crystal & system & theory & remark & harmonic vibrational wavenumber ν̃ [cm-1] \\
\hline
adsorbate-free Si(001)-(2x1) & gain peak (mostly the Si-H stretch of SiH3 bonded to C) in the infrared difference spectrum (after less before, reacting groups only, field normal to the surface, 20 cm-1 line width) of the step SiH4(g) → SiH3* + H* (at the two atoms of one dimer (bare Si and bare C)), 2.4 nm² supercell & r²SCAN+rVV10 & the structure has an imaginary mode, so may not be a minimum; the product may have lower forms & 2229 \\
hydroxylated monoclinic HfO2(001), with 7.6 bridging OH per nm² & band of the bend of OH bonded to two Hf (the 2nd highest in wavenumber of 3 such; one mode per cell) at the reacting site after the step O-H* + SiMe3(NMe2) → O-SiMe3* + HNMe2, 1.1 nm² cell & rev-vdW-DF2 & such values missed their lab check in r2SCAN+rVV10; the product may have lower forms & 1121 \\